First-principles data

substrate-free ZrO2 film 3 cation layers thick, cut parallel to the (111) plane of the cubic Fm-3m crystal, both faces clean, not allowed to lower its symmetry by PBEsol on r²SCAN+rVV10 geometries (remark: not checked against measurements; keeps its phase only while its symmetry is held) => γ_surf (mean of both faces) 1.0 J/m^2, ΔE_tot w.r.t. the bulk P21/c phase 622.2 meV per cation, vacuum-level difference ΔE_vac between the two sides (absolute value) 0.00 eV
isolated slab with 8 metal-atom layers built from bulk ferroelectric Pca21 HfO2 in the (110) orientation, top and bottom surfaces each with 3 adsorbed H2O per 36 Å² cell, polar direction c by one-shot HSE06 on r²SCAN+rVV10 orbitals and geometries (remark: the same calculation in r2SCAN+rVV10 missed its lab check) => γ_surf (mean of both faces, relative to the crystal and free H2O at 0 K) -0.3 J/m^2, E_ads per H2O on the clean slab (negative if exothermic) -1.474 eV
unsupported (110) thin film of I41/amd anatase TiO2 with a thickness of 12 metal-atom layers, bare surfaces by LDA on r²SCAN+rVV10 geometries (remark: not checked against measurements) => γ_surf (mean of both faces) 1.4 J/m^2, vacuum-level difference ΔE_vac between the two sides (absolute value) 0.01 eV
isolated slab with 5 metal-atom layers built from bulk ferroelectric Pca21 Hf0.5Zr0.5O2 in the (111) orientation, P ∥ c, alt. Hf/Zr planes, F⁻ ads. on (+) face, O swapped for F on (−) face, 1 each per 45 Å² by r²SCAN on r²SCAN+rVV10 geometries (remark: not checked against measurements) => γ_surf (mean of both faces, relative to the crystal and free HF and H2O at 0 K) 0.8 J/m^2, energy measured from bulk monoclinic (P21/c) and reservoirs of free HF and H2O at 0 K 289.5 meV per cation, bulk energy of the parent phase with respect to monoclinic P21/c bulk 54.6 meV per cation, surface charge-pair formation energy E_f with respect to the clean film (per pair, HF in, H2O out, favorable if negative) -3.312 eV, vacuum level step across the film (positive-polarization side minus negative-polarization side) 0.50 eV
a free-standing (210) film of 16 cation layers cut from rock salt (Fm-3m) MgO, bare by r²SCAN on r²SCAN+rVV10 geometries (remark: not checked against measurements) => γ_surf (mean of both faces) 1.9 J/m^2, energy relative to the bulk rock salt (Fm-3m) phase 285.3 meV per cation, vacuum-level difference ΔE_vac between the two sides (absolute value) 0.00 eV